Computed values

We ran PBE+D3(BJ) on trigonal TiSnSe4 [P3m1, trigonal] (uniaxial strain ∥ [0001]: +2.25%) and found that its average transverse strain is -0.233 %.
When rhombohedral RhCo4 [R-3m, rhombohedral] (uniaxial strain ∥ [0001]: +1.5%) is calculated with GGA-PBEsol, the average transverse strain is -0.316 %.
We ran GGA-PBEsol on rhombohedral Ni3Fe [R-3m, rhombohedral] (uniaxial strain ∥ [0001]: -3.6%) and found that its average transverse strain is 0.892 %.
When hcp Ag [P63/mmc] (+1% uniaxial strain along [0001]) is calculated with GGA-PBE, the average transverse strain is -0.298 %.
We ran GGA-PBEsol on hexagonal Ba3SrNb2O9 [P63/mmc, hexagonal] (uniaxial strain ∥ [1-100]: +0.75%) and found that its average transverse strain is -0.217 %.
When rhombohedral TaNbMo3 [R3m, rhombohedral] (uniaxial strain ∥ [1-100]: +2.4%) is calculated with GGA-PBE, the average transverse strain is -0.811 %.
When tetragonal MnCoGa2 [I4/mmm, tetragonal] (uniaxial strain ∥ [001]: -0.75%) is calculated with GGA-PBEsol, the average transverse strain is 0.286 %.
When rhombohedral ZnSnO3 (zinc metastannate) [R3c, rhombohedral] (uniaxial strain ∥ [0001]: +1.5%) is calculated with GGA-PBE, the average transverse strain is -0.374 %.